Computed values

r²SCAN predicts that an interstitial Si atom (Si_i) in ordered Ga0.875Al0.125As (space group F-43m) (ordered alloy) (remark: the guest may have taken a host atom's site) has a net atomic charge of Si from Bader analysis, defect charge state +4 of 1.17 e.